First-principles data

[r²SCAN+rVV10] orthorhombic Li2MgSiSe4 (space group Pmn2_1): mean surface energy of the equilibrium shape = 0.45 J/m², formation energy of a 5 nm particle = -1.034 eV per atom
[DFT-r2SCAN] monoclinic BaSc2F8 (space group C2/m): mean surface energy of the equilibrium shape = 0.487 J/m², share of the equilibrium shape on its main form of face = 26 %, flatness of the equilibrium shape = 1.07, elongation of the equilibrium shape = 1.21, sphericity of the equilibrium shape = 0.93, formation energy of a 5 nm particle = -4.204 eV per atom
[DFT-r2SCAN] orthorhombic Ti3NbIr2 (space group Pmmm): mean surface energy of the equilibrium shape = 2.21 J/m², share of the equilibrium shape on its main form of face = 29.2 %, flatness of the equilibrium shape = 1.03, elongation of the equilibrium shape = 1.06, sphericity of the equilibrium shape = 0.94, formation energy of a 5 nm particle = -0.399 eV per atom
[r²SCAN+rVV10] tetragonal Sc2Rh3Au3 (space group P4mm): mean surface energy of the equilibrium shape = 1.959 J/m², share of the equilibrium shape on its main form of face = 28 %, flatness of the equilibrium shape = 1.22, elongation of the equilibrium shape = 1, sphericity of the equilibrium shape = 0.95, formation energy of a 5 nm particle = -0.450 eV per atom